Calculated properties

At the PBEsol on HSE06 geometries level, the mean line of the regular Si atoms inside the Si in a stack of Si(001) with an overlayer of SiO2 (model 3) (remark: one small model of the interface; the frozen core made Si's shifts 12% too large in test molecules) shows a spread (standard deviation) of initial-state 2p core-level shifts among silicon atoms of 0.08 eV.

According to PBEsol on HSE06 geometries, the mean line of the regular Si atoms inside the amorphous Si4O5N2 in a stack of Si4O5N2/Si(001) stack (remark: one small model of the interface; the frozen core made Si's shifts 12% too large in test molecules) has a spread (standard deviation) of initial-state 2p core-level shifts among silicon atoms of 0.24 eV.